Computed values

bare Si0.5Ge0.5(100) in the p(2×2) buckled-dimer reconstruction, surface Si atom (bonded to Si and Ge, and to 2 O of the adsorbate; 0.8 Å below the adsorbate-free surface's top heavy atom) beside reacted RuO4 (split into ORu (on Ge and Si), 2 × O (on Ge and Si) and O (on Si)), at a coverage of 0.82/nm²; r²SCAN+rVV10 (remark: one random arrangement of the alloy; other products may be lower); bond length Si-Si 2.38 Å; bond length Si-Ge 2.52 Å; shortest bond length Si-O (to the adsorbate) 1.62 Å; longest bond length Si-O (to the adsorbate) 1.72 Å